First-principles data

DFT-r2SCAN predicts that tetragonal Cu5GaP [P4/mmm] has a real part of the dielectric constant at a wavelength of 633 nm of -4.3 and an imaginary permittivity ε″ at 633 nm of 10.
DFT-r2SCAN gives cubic GaMnRuTi [F-43m] a Ti 3d contribution to N(EF) in states per eV per Ti atom of 0.53, a Mn 3d contribution to N(EF) in states per eV per Mn atom of 0.68, a Ru 4d contribution to N(EF) in states per eV per Ru atom of 0.34, a Ga 4s contribution to N(EF) in states per eV per Ga atom of 0.014 and a Ga 4p contribution to N(EF) in states per eV per Ga atom of 0.14.